## TiMo<sub>4</sub>N<sub>3</sub> (Cmcm)
r²SCAN results
volume per atom: 11.4 Å³/atom

## SnP<sub>2</sub>O<sub>6</sub> (R-3)
r²SCAN results
volume per atom: 13.3 Å³/atom

## AgMg2AlTe4 (I-42m)
HSE06 results
volume per atom: 32.3 Å³/atom

## MgBe<sub>2</sub>Se<sub>3</sub> (Cc)
r²SCAN results
volume per atom: 19.9 Å³/atom

## YIrCu (Imma)
MS2 results
volume per atom: 16.7 Å³/atom

## Cd<sub>4</sub>Mn<sub>5</sub>SbTe<sub>8</sub> (I-4m2)
r²SCAN+rVV10 results
volume per atom: 32.4 Å³/atom

## Ta<sub>2</sub>V<sub>4</sub>O<sub>9</sub> (P-3c1)
r²SCAN results
volume per atom: 10.9 Å³/atom

## LiTiNbO<sub>5</sub> (I4/m)
r²SCAN results
volume per atom: 12.3 Å³/atom